Simulation summary

NaClF2 in R-3m / r2SCAN / formation energy -1.74 eV per atom
Rb2CuI2Cl2 in Cmce / r2SCAN+rVV10 / volume 32.8 Å³ per atom
HfAl7 in Fm-3m / r2SCAN / permittivity at 633 nm (ε1) -27 / permittivity at 633 nm (ε2) 20
Mn2Nb2O7 in C2/m / r2SCAN+U shifted to the HSE06 gap / refractive index at long wavelengths 2.01 / electronic permittivity 4.05 / refractive index at 589 nm 2.08 / birefringence at long wavelengths 0.092 / birefringence at 589 nm 0.109 / Abbe number 20
Ta2Mn3Al in P6_3/mmc / r2SCAN / formation energy -0.21 eV per atom
Ba2SrCa in P2/m / r2SCAN / formation energy 0.01 eV per atom
Ti4GeC2S in P-6m2 / r2SCAN / colour CIELAB (L*) 77 / colour CIELAB (a*) -1 / colour CIELAB (b*) 8 / colour CIELAB (C*) 9
KCoFe2Cl8 in P1 / r2SCAN+U+rVV10 / mean spins with what they induce (Co) 3 μB
Zr5NiZn4 in P4/mmm / r2SCAN / volume 18.0 Å³ per atom
PbSiTe3 in C2/m / r2SCAN+rVV10 / electrons per atom (filled shells, Pb 6s) 1.9 / band centre from the valence band top (filled shells, Pb 6s) -7.61 eV / electrons per atom (filled shells, Pb 6p) 1.8 / electrons per atom (filled shells, Si 3p) 2.5 / electrons per atom (filled shells, Te 5s) 1.8 / band centre from the valence band top (filled shells, Te 5s) -10.59 eV
Sc4RhBi in P2_1/m / r2SCAN / resistivity times mean free path along worst axis 44.6 ×10⁻¹⁶ Ω m² / spin polarisation of current 20 %
Sc4Te3Se in Cmmm / r2SCAN / formation energy -1.40 eV per atom
Y4MgRu2Cu in R-3m / r2SCAN / colour CIELAB (L*) 75 / colour CIELAB (a*) -2 / colour CIELAB (b*) 2 / colour CIELAB (C*) 3
MgIn4S7 in P-3m1 / HSE06 / calculated band gap 1.68 eV
Ca2AgAu in Pmc2_1 / r2SCAN / elastic constant (C11) 73.4 GPa / elastic constant (C12) 40.3 GPa / elastic constant (C13) 38.7 GPa / elastic constant (C22) 71.2 GPa / elastic constant (C23) 30.9 GPa / elastic constant (C33) 57.1 GPa
Y2ZnS4 in Fd-3m / r2SCAN / bulk modulus 72 GPa